PET-OMAD-S (machine-learned potential) predicts that Ge₅CdSe₄Te₂ (Pmm2) has a heat of formation of -0.06 eV/atom.
PBEsol predicts that the niobium tungsten rhenium sulfide Nb₂WReS₈ (Pmm2) (remark: doubtful: it includes the strain energy of another functional's geometry) has a heat of formation of -0.96 eV/atom.
MACE-MPA-0 (machine-learned potential) gives the indium gallium aluminum phosphide In₂GaAl₂P₅ (I4̄m2) a heat of formation of -0.41 eV/atom.
r2SCAN predicts that KFeO3 (Pm-3m) (remark: doubtful) has a heat of formation of -1.30 eV/atom.
Experimentally, Ni2Al3 (P-3m1) has a formation enthalpy of -67.5 kcal/mol (298 K). AM05 gives delta-Ni₂Al₃ (P3̄m1) a heat of formation of -0.59 eV/atom.
PBEsol predicts that the V-Cu compound VCu (P4/mmm) has a heat of formation of 0.12 eV/atom.
PBEsol predicts that MnCo3 (P4/mmm) has a heat of formation of 0.09 eV/atom.
HSE06+D3(BJ) gives HfTi₂SSe₅ (P3m1) (remark: doubtful: it includes the strain energy of another functional's geometry) a heat of formation of -1.38 eV/atom.
PET-MAD-S 1.6+D3(BJ) (machine-learned potential) predicts that the potassium sodium bromide K₂Na₃Br₅ (C2/m) has a heat of formation of -2.02 eV/atom.
PBEsol gives Mo₃AlC₂ MAX phase a heat of formation of -0.10 eV/atom.
MACE-MPA-0 (machine-learned potential) gives the Ru-Ag-Cu compound RuAg₂Cu₃ (P3m1) a heat of formation of 0.23 eV/atom.
HSE06 gives LiCa2AlSe4 (I-4) a heat of formation of -1.56 eV/atom.
RPA@r2SCAN predicts that Ba2Pt (R-3m) (remark: doubtful: it includes the strain energy of another functional's geometry) has a heat of formation of -0.63 eV/atom.
r2SCAN predicts that Ti4Ru5Al (P4/mmm) has a heat of formation of -0.86 eV/atom.
r2SCAN+rVV10 gives AgCrP₂S₆ (P2/c) (remark: not the ground state) a heat of formation of -0.56 eV/atom.
PET-OMat-S (machine-learned potential) gives the neodymium telluride NdTe₃ (Cmcm) (remark: doubtful: it includes the strain energy of another functional's geometry) a heat of formation of -0.98 eV/atom.